Calculated properties

When an isolated sheet of ordered InTe$_{0.25}$S$_{0.75}$ (in-plane strain: +2%, biaxial) is calculated with HSEsol (remark: doubtful), the electron affinity is 3.73 eV.